Within CHGNet 0.3.0 (machine-learned potential), IrN2 in No. 14 ((010) in-plane biaxial strain of +2.4%, no out-of-plane cell relaxation) (remark: doubtful; without LO-TO splitting) is found to have a highest zone-center phonon of 823 cm-1. CeIrCoO6 in No. 149 was studied in PBEsol, where its density of states within about 0.2 eV of the Fermi level equals 0.763 states/eV per atom, its spin polarisation near the Fermi level equals -76.16 % and its largest spin moment on one atom equals 0.545 μB. Within WC, ZrMoRu in No. 107 is found to have a density of states within about 0.2 eV of the Fermi level of 1.011 states/eV per atom and a mean Fermi velocity of 3.264 10⁵ m/s. CaMg2Cu3 in No. 123 was studied in r2SCAN, where its lowest optical phonon at the zone centre (negative if imaginary) equals 91.15 cm⁻¹. Within PBEsol+D3(BJ), anti-Ruddlesden–Popper Ca4Bi2O is found to have a computed band gap of 0.71 eV. RbMgAuS2 in No. 67 was studied in GW (G0W0@PBE), where its computed band gap equals 3.22 eV. SrCaSn in F-43m was studied in PET-OMat-S (machine-learned potential), where its longitudinal speed of sound in a polycrystal equals 3.835 km/s, its transverse speed of sound in a polycrystal equals 2.284 km/s and its elastic Debye temperature equals 220.7 K. Be2CdHgS4 in No. 82 was studied in r2SCAN, where its lowest optical phonon at the zone centre (negative if imaginary) equals 58.98 cm⁻¹. Ca2SnO4 in No. 55 ((001) in-plane biaxial strain of +3%, no out-of-plane cell relaxation) was studied in optB88-vdW, where its computed band gap equals 2.74 eV. Experimentally, unstrained Ca2SnO4 (Pbam) has a band gap of 5.05 eV. MnGaSn in I4mm was studied in r2SCAN, where its density of states within about 0.4 eV of the Fermi level equals 0.504 states/eV per atom and its largest spin moment on one atom equals 3.896 μB. Within PBEsol, cubic CsO4Cl is found to have a formation energy of -0.77 eV/atom. In the lab, CsO4Cl (Pnma) shows a formation enthalpy of -443.1 kJ/mol (298 K). NbVMo2 in No. 216 was studied in HSE06, where its lowest optical phonon at the zone centre (negative if imaginary) equals 219.6 cm⁻¹. Within HSE06, ZnInGaTe2Se2 in No. 5 is found to have a formation energy of -0.61 eV/atom. Within AM05, Ba2CaAu in P4/mmm is found to have a volume of 40.4 Å³/atom. Within r2SCAN+D3(BJ), tetradymite-type Bi2Te2Se in R-3m (-1.5% uniaxial strain along [1-100]) is found to have a lowest optical phonon at the zone centre (negative if imaginary) of 36.96 cm⁻¹. Within PBEsol, Sr4SeTe3 in No. 65 is found to have a static dielectric constant of 12.0.